Ti4ZnSiC2 (P-6m2)
functional: DFT-HSE06
average DOS within approximately ±0.2 eV of the Fermi level: 0.317 states/eV per atom

CdCuOS (P4/nmm, #129), -0.75% biaxial strain in the (100) plane
functional: optB88-vdW
average DOS within approximately ±0.2 eV of the Fermi level: 0.359 states/eV per atom
energy relative to the unstrained structure: 0.204 meV atom⁻¹
mean in-plane normal stress in the tension-positive convention: -0.454 GPa

ScPt (Cmcm, #63)
functional: WC
average DOS within approximately ±0.2 eV of the Fermi level: 0.752 states/eV per atom
average Fermi velocity: 3.934 10⁵ m/s

Ta2Ru3In (P4/mmm)
functional: DFT-r2SCAN
average DOS within approximately ±0.2 eV of the Fermi level: 0.676 states/eV per atom
Drude plasma energy ħω_p averaged over directions: 3.463 eV
in-plane Drude plasma frequency: 4.193 eV
ħω_p,c: 0.899 eV
directionally averaged resistivity–mean free path product: 15.57 10⁻¹⁶ Ω m²
ρ$_{0λ}$ within the basal plane: 10.61 10⁻¹⁶ Ω m²